Calculated properties

Within r²SCAN+U, NiP4O11 [P21/c] is found to have a magnetic moment at the Ni site of 1.76 Bohr magnetons. Within r²SCAN+rVV10, NiY5Sb2 [Pnma] is found to have a magnetic moment at the Ni site of 0.12 Bohr magnetons. Within r2SCAN, ZrNpSrO6 [P-31c] is found to have a magnetic moment at the Np site of 1.01 Bohr magnetons and a magnetic moment at the O site of -0.04 Bohr magnetons. Within r2SCAN, CuHgGeF6 [C2] is found to have a magnetic moment at the Cu site of 0.53 Bohr magnetons. UNa3I2Br6 [C2/m] was studied in r²SCAN+U, where its magnetic moment at the U site equals 1.33 Bohr magnetons. Within r²SCAN+U, MgCrO3 [P-1] is found to have a magnetic moment at the Cr site of 1.68 Bohr magnetons. Within r²SCAN+rVV10, C4H4CuO6 [P21212] is found to have a magnetic moment at the Cu site of 0.70 Bohr magnetons. Within r²SCAN+U+rVV10, Mn3AgI8 [C2/m] is found to have a magnetic moment at the Ag site of -0.16 Bohr magnetons. Mn3Ta2Hf [P4/mmm] was studied in r2SCAN, where its magnetic moment at the Hf site equals -0.08 Bohr magnetons and its magnetic moment at the Ta site equals -0.11 Bohr magnetons. Within r²SCAN+U, Fe4NiMgO8 [R3m] is found to have a magnetic moment at the Ni site of 1.67 Bohr magnetons. Within r²SCAN+U+rVV10, ScCoCsCl6 [C2] is found to have a magnetic moment at the Co site of 2.68 Bohr magnetons. Ba4Bi2N [I4/mmm] was studied in r²SCAN+rVV10, where its magnetic moment at the N site equals 0.64 Bohr magnetons. Pu2MgK2Se6 [C2/m] was studied in r²SCAN+rVV10, where its magnetic moment at the Pu site equals 4.18 Bohr magnetons. Within r2SCAN, AuCr2V3 [P4/mmm] is found to have a magnetic moment at the Cr site of -1.73 Bohr magnetons and a magnetic moment at the Au site of 0.10 Bohr magnetons. Within r2SCAN, Ca2PtGa [P21/m] is found to have a magnetic moment at the Pt site of 0.05 Bohr magnetons and a magnetic moment at the Ga site of 0.03 Bohr magnetons. Within r2SCAN, Y3Ni [Pnma] is found to have a magnetic moment at the Ni site of 0.08 Bohr magnetons. Within r²SCAN+rVV10, ThCe2La3P6 [C2/m] is found to have a magnetic moment at the Ce site of 0.89 Bohr magnetons. K6PaO6 [R-3] was studied in r2SCAN, where its magnetic moment at the Pa site equals 0.07 Bohr magnetons and its magnetic moment at the O site equals 0.14 Bohr magnetons. Within r2SCAN, AlWRu2 [Fm-3m] is found to have a magnetic moment at the Ru site of 0.23 Bohr magnetons and a magnetic moment at the W site of 0.08 Bohr magnetons. Li4CrF7 [F-43m] was studied in r²SCAN+U, where its magnetic moment at the Cr site equals 2.44 Bohr magnetons. GaFe8 [I4/mmm] was studied in r2SCAN, where its magnetic moment at the Ga site equals -0.13 Bohr magnetons. U3CrLi4S8 [C2/m] was studied in r2SCAN, where its magnetic moment at the Cr site equals 3.52 Bohr magnetons. PuK3F6 [P21/c] was studied in r2SCAN, where its magnetic moment at the Pu site equals 4.37 Bohr magnetons. Within r2SCAN, C14 Laves phase Co2Ta is found to have a magnetic moment at the Ta site of 0.10 Bohr magnetons. MnNiAl2 [P4/mmm] was studied in r2SCAN, where its magnetic moment at the Mn site equals 3.00 Bohr magnetons and its magnetic moment at the Al site equals -0.06 Bohr magnetons. Within r2SCAN, Rh3CoFe4 [P4/mmm] is found to have a magnetic moment at the Co site of 1.99 Bohr magnetons. PuMn2S4 [Cmcm] was studied in r2SCAN, where its magnetic moment at the Mn site equals 4.11 Bohr magnetons and its magnetic moment at the Pu site equals 4.68 Bohr magnetons. ReEuH9 [Cmcm] was studied in r2SCAN, where its magnetic moment at the Eu site equals 6.76 Bohr magnetons. Within r2SCAN, AlPtPd14 [Amm2] is found to have a magnetic moment at the Pt site of 0.29 Bohr magnetons. Sn2MnKCl8 [P-1] was studied in r²SCAN+U+rVV10, where its magnetic moment at the Mn site equals 3.77 Bohr magnetons. Cd3KCs4F12 [Im-3m] was studied in r2SCAN, where its magnetic moment at the Cd site equals 0.08 Bohr magnetons. PaNaRbBr6 [P-31c] was studied in r²SCAN+rVV10, where its magnetic moment at the Pa site equals 0.97 Bohr magnetons.